First-principles data

triclinic AgHg2GaSe2S2 (space group P1, No. 1) | TM (remark: doubtful: it includes the strain energy of another functional's geometry) | heat of formation: -0.3 eV per atom
tetragonal Pd2Co3Pt2Ni (space group I-4m2, No. 119), (100)-plane biaxial strain: +0.75% | HSE06 (remark: doubtful: the cells may differ in a second way, such as a distortion that only some of them made, so their differences needn't come from the stated change) | mean density of states in a window of roughly ±0.2 eV centred on EF: 0.371 states/eV per atom
cubic Pd7Ge (space group Fm-3m, No. 225) | GFN1-xTB (tight binding) | volume per atom: 15 Å³/atom
tetragonal In4NPAs2 (space group P-4m2, No. 115) | PBEsol | volume per atom: 24 Å³/atom